First-principles data

formula  symmetry  system  functional  remark  result
4H-carborundum  -  O at an interstitial site complexed with an Al dopant on a Si site, 4H phase, q = -1, Si lattice site with 4 Si–C distances of 1.88–1.89 Å  r2SCAN  such values missed their lab check; the frozen core may make Si's shifts 10 to 20% too large  Si 2p initial-state CLS (binding-energy scale, perfect-crystal reference) of one atom at a distance of 2.2 Å from the defect centre -0.51 eV; initial-state Si 2p core-level shift (CLS) in binding energy vs. pristine bulk, mean over 2 atoms 2.5 Å from the defect centre -0.68 eV; initial-state Si 2p core-level shift (CLS) in binding energy vs. pristine bulk, mean over 2 atoms 3.1 Å from the defect centre -0.69 eV; initial-state Si 2p core-level shift (CLS) in binding energy vs. pristine bulk, mean over 2 atoms 3.3 Å from the defect centre -0.47 eV; Si 2p initial-state CLS (binding-energy scale, perfect-crystal reference) of one atom at a distance of 3.9 Å from the defect centre -0.40 eV
α-quartz SiO2  P3221  interstitial F next to interstitial H, charge 0  r2SCAN  such values missed their lab check; the frozen core may make Si's shifts 10 to 20% too large  Si 2p initial-state CLS (binding-energy scale, perfect-crystal reference) of one atom at a distance of 0.6 Å from the defect centre 0.17 eV; Si 2p initial-state CLS (binding-energy scale, perfect-crystal reference) of one atom at a distance of 3.3 Å from the defect centre 0.11 eV; Si 2p initial-state CLS (binding-energy scale, perfect-crystal reference) of one atom at a distance of 3.5 Å from the defect centre -0.19 eV; Si 2p initial-state CLS (binding-energy scale, perfect-crystal reference) of one atom at a distance of 4.0 Å from the defect centre 0.21 eV; Si 2p initial-state CLS (binding-energy scale, perfect-crystal reference) of one atom at a distance of 4.7 Å from the defect centre 0.18 eV; Si 2p initial-state CLS (binding-energy scale, perfect-crystal reference) of one atom at a distance of 4.9 Å from the defect centre -0.10 eV
beta-trisilicon tetranitride  -  N-site vacancy complexed with a P dopant on a Si site, charge state +2, at the N site coordinated by 3 Si at 1.73–1.74 Å  r2SCAN  such values missed their lab check; the frozen core may make Si's shifts 10 to 20% too large  Si 2p initial-state CLS (binding-energy scale, perfect-crystal reference) of one atom at a distance of 2.2 Å from the defect centre 1.56 eV; Si 2p initial-state CLS (binding-energy scale, perfect-crystal reference) of one atom at a distance of 3.1 Å from the defect centre 0.98 eV; initial-state Si 2p core-level binding-energy shift relative to the perfect crystal (single atom 3.2 Å from the defect center, lower value of the 2 inequivalent sites at that distance) 0.98 eV; initial-state Si 2p core-level binding energy shift relative to the pristine crystal for an atom 3.2 Å from the defect center (higher value of 2 inequivalent site types at that distance) 1.37 eV; Si 2p initial-state CLS (binding-energy scale, perfect-crystal reference) of one atom at a distance of 3.5 Å from the defect centre 0.92 eV; Si 2p initial-state CLS (binding-energy scale, perfect-crystal reference) of one atom at a distance of 3.7 Å from the defect centre 0.96 eV
Si (elemental silicon)  -  substitutional Sn dopant complexed with a substitutional As dopant, q = +1  r2SCAN  such values missed their lab check; one k-point can split like atoms by about 0.3 eV; the frozen core may make Si's shifts 10 to 20% too large  initial-state Si 2p core-level shift (CLS) in binding energy vs. pristine bulk, mean over 3 atoms 3.0 Å from the defect centre 0.80 eV; initial-state Si 2p core-level shift (CLS) in binding energy vs. pristine bulk, mean over 3 atoms 3.2 Å from the defect centre 0.23 eV; initial-state Si 2p core-level shift (CLS) in binding energy vs. pristine bulk, mean over 5 atoms 4.0 Å from the defect centre 0.34 eV; initial-state Si 2p core-level shift (CLS) in binding energy vs. pristine bulk, mean over 6 atoms 4.9 Å from the defect centre 0.26 eV
Si2N2O  Cmc21  interstitial H, charge -1  r2SCAN  such values missed their lab check; the frozen core may make Si's shifts 10 to 20% too large  Si 2p initial-state CLS (binding-energy scale, perfect-crystal reference) of one atom at a distance of 4.8 Å from the defect centre -0.90 eV